First-principles data

According to hybrid DFT (HSE06), monoclinic InGa₂Al₂P₃Sb₂ (C2) has a mixing energy relative to In₃Al₂P₃Sb₂ and Ga₃Al₂P₃Sb₂ in the Imm2 structure of 3.400 meV/atom.